Calculated properties

When CoAu2Cu3 [P2/m, No. 10] (-0.5% biaxial strain in the (001) plane) is calculated with PBE, the net magnetization is 0.3 μB/atom.
When L12 MnNi3 [Pm-3m] (+0.5% biaxial strain in the (111) plane) is calculated with PBE, the net magnetization is 1.2 μB/atom. Experiment gives unstrained MnNi3 (Cu3Au(L1_2) type, ordered, Pm-3m) a saturation moment per atom of 1.1 μB (extrapolated to 0 K, highest reported value).
When Heusler MnRh2Sn [Fm-3m, No. 225] is calculated with PBE, the net magnetization is 1.2 μB/atom. Experiment gives it a saturation moment per atom of 0.775 μB (L21, spontaneous magnetisation at 4.2 or 5 K).
We ran PBE on MnZn3 [P4/mmm, No. 123] (+2.25% biaxial strain in the (100) plane) and found that its net magnetization is 0.0 μB/atom.
We ran PBEsol on Mn2Fe2PtNi3 [Amm2, No. 38] (+1% uniaxial strain along [100]) and found that its net magnetization is 1.8 μB/atom.
When MoVS3Se [P3m1] is calculated with PBE+D3(BJ), the net magnetization is 0.1 μB/atom.
When L10 MnAl is calculated with r2SCAN+rVV10, the net magnetization is 1.3 μB/atom.
When CoAg [P6_3/mmc, No. 194] is calculated with PBE, the net magnetization is 0.9 μB/atom.
When LaGdO3 [P3m1, No. 156] (+1% biaxial strain in the (0001) plane) is calculated with PBE, the net magnetization is 1.4 μB/atom.
We ran RPBE on Pb2CoVO6 [Pmm2] and found that its net magnetization is 0.4 μB/atom.
We ran PBEsol on L12 Pt3Mn [Pm-3m, No. 221] and found that its net magnetization is 1.1 μB/atom. Measurements on it find a saturation moment per atom of 1.03 μB (Cu3Au type, 77 K).
When Mn6Pt5Cu [Pmmm, No. 47] (-1.6% biaxial strain in the (010) plane) is calculated with PBE, the net magnetization is 2.1 μB/atom.
We ran PBE on 1T-VTe2 [P-3m1] (on the lattice of PtTe2) and found that its net magnetization is 0.5 μB/atom.
We ran r2SCAN on AlWCo6 [P4/mmm] and found that its net magnetization is 0.6 μB/atom.
When PbFe2OS2 [Pmmn, No. 59] (on the lattice of BaFe2OS2) is calculated with PBEsol, the net magnetization is 1.3 μB/atom.
When CaCr4S8 [R-3m] (spins ferromagnetic) is calculated with LDA, the net magnetization is 0.8 μB/atom.
We ran PBE on Fe2Ni2O [Cmmm, No. 65] and found that its net magnetization is 1.5 μB/atom.
We ran PBEsol on FeNiB2 [Amm2, No. 38] (+0.75% shear strain between [001] and [010]) and found that its net magnetization is 0.2 μB/atom.
When MnRhAg2 [Fm-3m, No. 225] (at 3 GPa) is calculated with PBE, the net magnetization is 1.2 μB/atom.
When pyrophanite (MnTiO3) [R-3] is calculated with LAK, the net magnetization is 0.0 μB/atom.
We ran optB86b-vdW on TaVSe5 [I4mm, No. 107] (on the lattice of TaNbSe5) and found that its net magnetization is 0.1 μB/atom.
When Ca3Cu2NiSn3 [Imm2, No. 44] is calculated with PBE, the net magnetization is 0.0 μB/atom.
We ran LDA on Zr2Fe3Ge [P63/mmc] (-3.6% biaxial strain in the (0001) plane, other dimensions held) and found that its net magnetization is 0.5 μB/atom.
When HfCoSi [F-43m] is calculated with r2SCAN+rVV10, the net magnetization is 0.3 μB/atom.
We ran HSE06 on WV3S4Te4 [P3m1, No. 156] and found that its net magnetization is 0.3 μB/atom.
When MnZn [Pm-3m, No. 221] is calculated with PBEsol (remark: not the ground state), the net magnetization is 1.5 μB/atom.
When AlB2-type CrB2 (at 16 GPa) is calculated with AM05, the net magnetization is 0.0 μB/atom.
We ran r2SCAN on K3MoBr6 [Fm-3m] and found that its net magnetization is 0.3 μB/atom.
When MnZnPI [Cm, No. 8] (+2.25% biaxial strain in the (010) plane, other dimensions held) is calculated with BLYP, the net magnetization is 0.0 μB/atom.
We ran r2SCAN on Ba4Sc2Ni2O9 [Fmmm, No. 69] and found that its net magnetization is 0.0 μB/atom.
We ran r2SCAN on Cu4V3MnO8 [R-3m] and found that its net magnetization is 0.1 μB/atom.
We ran r2SCAN on K2Mn2Ge2O7 [P-31m, No. 162] and found that its net magnetization is 0.0 μB/atom.